Computed values

Calculations on tetragonal AgCrZr2 (#123) with N12 yield an enthalpy of formation of 0.0 eV per atom.
With DFT (LDA), we obtain for trigonal CsKSeTe (#156) (+1.2% uniaxial strain along [11-20]) a calculated E_gap of 0.3 eV.
Calculations on LaAlSiO (P63mc) (at 5 GPa) with PET-OMat-S+D3(BJ) (machine-learned potential) yield an atomic volume of 18 A^3/atom.
With DFT-PBEsol, we obtain for cubic Ba2LaO6Sb (#225) (on the lattice of Ba2DySbO6) (remark: doubtful) a harmonic mean of the directional hole effective masses of 1.139 mₑ.
With revTPSS, we obtain for trigonal Hg2PbTe3 (#164) (at 3 GPa) an atomic volume of 28 A^3/atom.
With DD-RSH-CAM, we obtain for trigonal HgIInTe (#156) (-0.8% biaxial strain in the (0001) plane) a calculated smallest direct gap of 1.874 eV.
With DFT-PBEsol, we obtain for monoclinic GeMg2O6Si (#9) (-2.4% uniaxial strain along [001]) an atomic volume of 10 A^3/atom.
Calculations on rhombohedral Rb3SeTaTe3 (#160) with DFT (LDA) (remark: doubtful: it includes the strain energy of another functional's geometry) yield an enthalpy of formation of -0.8 eV per atom.